Calculated properties

formula & symmetry & system & method & remark & result \\
\hline
InGaZnO4 & P2/m & Sn on Ga's site next to interstitial H, an ordered alloy & DFT (r2SCAN) & - & (0/+2) thermodynamic transition level above the valence band edge 1.83 eV \\
Pb2Ti3O8 & C2/m & (100) surface, ending in Pb over O, from the bulk band edges & hybrid DFT (HSE06) & - & electron affinity χ 2.17 eV \\
rutile TiO2 & P42/mnm & Mg on Ti's site & hybrid DFT (HSE06) & sensitive to the host's soft mode & metastable (-1/0) thermodynamic transition level above the valence band edge 0.50 eV; metastable (-1/0) thermodynamic transition level below the conduction band edge 2.88 eV; metastable (-2/-1) thermodynamic transition level above the valence band edge 0.29 eV; metastable (-2/-1) thermodynamic transition level below the conduction band edge 3.09 eV \\
trinickel boride (Ni$_3$B) & Pnma, no. 62 & isolated Cu impurity & DFT (r2SCAN) & it replaces Ni; with a chemical potential of -0.1 eV for the replaced atom & impurity solution energy relative to its pure element 0.18 eV \\
Hf2AsS2 & R-3m & - & r2SCAN+rVV10 & - & single-layer strain on separation from the parent crystal 0.0 %; interlayer d-spacing of the bulk 9.01 Å; closest atomic contact between neighboring layers 3.65 Å \\
Al$_4$GaSb$_5$ & Imm2, no. 44 & (1 1 0)-oriented surface, top layer half a layer of Ga, then Sb, from the bulk band edges & hybrid DFT (HSE06) & - & valence band maximum below the vacuum level 5.01 eV \\
LiB$_6$C & Amm2, no. 38 & (0 1 1)-oriented surface, top layer B, then 2 B and Li, from the bulk band edges & hybrid DFT (HSE06) & - & valence band maximum below the vacuum level 6.07 eV \\
CaSr$_2$O$_3$ & P-3m1, no. 164 & (10-11)-oriented surface, top layer half a layer of Ca, then O & DFT (r2SCAN) & - & outward shift δz of outer Ca atoms with respect to mid-slab -0.29 Å \\
HgMg$_2$Te$_3$ & Cc, no. 9 & antisite tellurium on the mercury sublattice (TeHg), growth conditions most conducive to defect formation & r2SCAN+rVV10 with HSE06 band edges & - & formation energy E$_f$ of the defect with charge +2 for a Fermi level at the top of the valence band 0.71 eV; formation energy E$_f$ of the defect with charge +1 for a Fermi level at the top of the valence band 1.02 eV; formation energy E$_f$ of the defect with charge 0 for a Fermi level at the top of the valence band 1.65 eV; formation energy E$_f$ of the defect with charge -1 for a Fermi level at the top of the valence band 3.16 eV; formation energy E$_f$ of the defect with charge -2 for a Fermi level at the top of the valence band 4.70 eV \\
Cu$_2$Mg$_3$Sr$_2$ & C2/m, no. 12 & (2 0 -1)-oriented surface, top layer 2 Sr, then Mg & DFT (r2SCAN) & - & workfunction 2.77 eV \\
Ni$_3$Nd$_4$O$_8$ & I4/mmm, no. 139 & (0 0 1)-oriented surface, top layer half a layer of NiO$_2$, then Nd, from the bulk band edges & r2SCAN+U & 4f levels left out & valence band maximum below the vacuum level 5.14 eV \\
3R-gallium monoselenide & - & bromine-for-selenium substitution (BrSe), 3a site (0, 0, 0.29), most favorable growth conditions for the defect & r2SCAN+rVV10 with HSE06 band edges & - & formation energy ΔE$_f$ with the Fermi level at the center of the bandgap 1.06 eV \\
nickel hexafluoroantimonate (NiSb$_2$F$_{12}$) & P-1, no. 2 & - & r2SCAN+U+rVV10 & - & E$_{exf}$ per unit area 18.4 meV/Å^2; E$_{exfoliation}$ 29 meV atom⁻¹; monolayer ionization potential 10.74 eV \\
LiScO2 & I41/amd & F on O's site & r2SCAN with HSE06 band edges & further charges may be stable & no. of unpaired electrons for defect charge +1 0.00; no. of unpaired electrons for defect charge 0 1 \\
yavapaiite-type BaGeP$_2$O$_8$ & - & oxygen self-interstitial (O$_{\mathrm{i}}$) & r2SCAN with HSE06 band edges & further charges may be stable & no. of unpaired electrons for defect charge +1 1; no. of unpaired electrons for defect charge 0 0.00; no. of unpaired electrons for defect charge -2 0.00 \\
ScMn$_3$Mg$_2$S$_8$ & C2/m, no. 12 & neutral missing magnesium atom (VMg), Mg-rich regime & DFT (r2SCAN) & - & E$_f$ 3.66 eV \\
TiHf$_3$O$_8$ & I-42m, no. 121 & niobium-for-hafnium substitution (NbHf), 4d site at (0, 0.5, 0.25) & hybrid DFT (HSE06) & - & (0/+1) thermodynamic transition level above the valence band edge 3.77 eV; (0/+1) thermodynamic transition level below the conduction band edge 1.39 eV; (-1/0) thermodynamic transition level above the valence band edge 4.31 eV; (-1/0) thermodynamic transition level below the conduction band edge 0.84 eV \\
Ca$_4$As$_3$ & Pbam, no. 55 & oxygen-for-arsenic substitution (OAs), 4g site at (0.14, 0.86, 0) & r2SCAN+rVV10 with HSE06 band edges & further charges may be stable & no. of unpaired electrons for defect charge +1 0.00; no. of unpaired electrons for defect charge 0 1 \\
La2Ni2Zn3Al & Cm & (010) surface, ending in La2Ni2Zn3Al over La2Ni2Zn3Al & DFT (r2SCAN) & - & mean in-plane tensile surface stress 1.3 N/m \\
delta-germanium disulphide & - & germanium self-interstitial (Ge$_{\mathrm{i}}$), growth conditions most conducive to defect formation & r2SCAN+rVV10 with HSE06 band edges & further charges may be stable & formation energy ΔE$_f$ with the Fermi level at the center of the bandgap 1.88 eV \\
InCu$_3$O$_6$ & Cmmm, no. 65 & neutral missing copper atom (VCu), Wyckoff 2a, (x, y, z) = (0, 0, 0), Cu-rich chemical potentials & DFT (r2SCAN) & - & formation energy before geometry optimization 5.68 eV; total moment difference (final − initial) 1 μ_B \\
Al$_3$NiCa$_2$ & P6$_3$/mmc, no. 194 & (10-11)-oriented surface, top layer half a layer of Ni, then Al & DFT (r2SCAN) & - & surface energy per unit area 1.12 J m⁻² \\
Gd$_{0.125}$Sc$_{0.875}$AlO$_3$ & Pnma, no. 62 & randomly substituted solid solution & DFT (r2SCAN) & - & average magnitude of the local Gd spin moment (atomic spheres) 6.82 μ_B \\
SmIr2Si2 & I4/mmm & dilute Ba solute & DFT (r2SCAN) & it replaces Sm & ΔH$_{soln}$ (at solute saturation) 1.32 eV; volume change 8.9 Å³ per solute atom \\